Computed values

crystal & space group & theory & remark & magnetization M [μ_B/atom] \\
\hline
calcium phosphide & Pnma, No. 62 & DFT-r2SCAN & - & 0.00 \\
KSrNi2Ti8N12 & C2/m & DFT-r2SCAN & the magnetic order is undecided & 0.06 \\
RuFeMn$_{2}$O$_{6}$ & R3, No. 146 & r²SCAN+U & - & 0.20 \\
TlVH & Pmmn, No. 59 & DFT-r2SCAN & - & 0.00 \\
Co$_{2}$Mn$_{3}$Ti$_{5}$ & R$\bar{3}$m, No. 166 & DFT-r2SCAN & - & 0.00 \\
Sn$_{2}$InCo & P$\bar{3}$m1, No. 164 & DFT-r2SCAN & the magnetic order is undecided & 0.00 \\
SiTeSe & C2/c & r²SCAN+rVV10 & - & 0.00 \\
Co$_{2}$Ba$_{2}$O$_{5}$ & Pnma, No. 62 & r²SCAN+U & - & 0.00 \\